In3AlN4 (R3m) by DFT-PBEsol -> a-axis length 3.409 Å, c 33.71 Å
Co4MoHf (F-43m, no. 216) by DFT-PBE -> DOS near E_F (about ±0.4 eV) 1.601 states/eV per atom
ordered InSe0.75S0.25 (Cm, no. 8), sheet, 1L by HSE06@PBE -> theoretical E_g (direct) 2.455 eV
HgCd2SeTe2 (Imm2, no. 44) by rev-vdW-DF2 -> average volume per atom 34.2 A^3/atom